DFT results

crystal & symmetry & method & result \\
\hline
orthorhombic Hg2SiO4 & #60 & r2SCAN+D4 & lowest optical phonon frequency at Γ 40 cm-1; highest Γ-point phonon frequency including LO–TO splitting 980 cm-1; out-of-plane ε0 8.18 \\
triclinic Co3Ga4(PO4)6 & #2 & r2SCAN+U & lowest optical phonon frequency at Γ 103 cm-1 \\
monoclinic Gd2Mo3O12 & - & DFT (r2SCAN) & lowest optical phonon frequency at Γ 49 cm-1 \\
monoclinic Pt5B2 & #15 & r2SCAN+rVV10 & lowest optical phonon frequency at Γ 53 cm-1; maximum zone-center phonon frequency without the nonanalytic correction 623 cm-1 \\